DFT results

We ran r2SCAN+rVV10 on Chevrel-phase Mo6YS8 in R-3 and found that its density of states within about 0.4 eV of the Fermi energy is 0.354 states/eV per atom.
We ran mBEEF on a (101) film of Rh5Al (about 11 Å thick ({331} on the underlying cubic axes), with Ir for the outermost Rh) and found that its E_vac − E_F is 5.02 eV.